{"formula": "interfacial Cr in the Mo(110)/Ti-TiN(111) coincidence interface (Ti-terminated TiN)", "case": "area per solute 0.98 nm², supercell with 14:13 surface cells, rotation angle 0.8°, in-plane strains in TiN of 0.2% and -2.7%", "xc": "r2SCAN meta-GGA", "remark": "not checked against measurements; an idealized interface, with no sites tried inside the TiN", "free-surface segregation energy of a substitutional solute in bulk molybdenum, segregated to the TiN fracture surface (negative if bound) [eV]": 0.00}
{"formula": "V impurity at the Sigma 3 (111) symmetric tilt boundary about [1-10] in bcc Mo", "case": "1 solute atom per 0.69 nm²", "xc": "r2SCAN meta-GGA", "remark": "not checked against measurements", "E_seg^FS (substitutional site in bulk Mo → most stable site on either fracture surface, negative = bound) [eV]": 0.00}